Computed values

Crystal & Case & Theory & Remark & ¹⁷O QCC (C_Q) [MHz] \\
\hline
amorphous InGaZnO4 & O atom (bonded to 1 In and 2 Ga; 2.93 Å from the defect) at an O vacancy holding one H (charge -1; as H on metal; the missing O was bonded to 1 In and 3 Zn; nearest metals Zn at 1.7 Å, Zn at 1.9 Å, Zn at 2.6 Å, In at 3.1 Å and Ga at 3.3 Å) & LAK on r2SCAN geometries & such values missed their lab check; a learned potential made the glass; metals trap two of the electrons, and in HSE06 such forms are almost never as stable as charge +1 & 5.33 \\